Within HSE06 ΔSCF on r2SCAN+rVV10 geometries, a surface Zn atom (bonded to 3 O, and to N of the adsorbate; 1.1 Å below the adsorbate-free surface's top heavy atom) beside the adsorbed product of the step O-In(NMe2)2* + H2O → O-In(NMe2)(OH)* + HNMe2 (earlier: In(NMe2)3 monomer binds at O-H and loses NMe2 as HNMe2) on (0001)-oriented wurtzite-phase ZnO, surface-hydroxylated to 5.6 bridging OH groups/nm² (at a coverage of 0.92/nm²) (remark: its lab check passed, but had no case like this; the slab has an unscreened polarization field; the slab's own field lowers the top's lines by roughly 0.2 eV against the substrate's; the product may have lower forms) is found to have a Zn 2p3/2 binding energy shift relative to the substrate peak of 0.29 eV.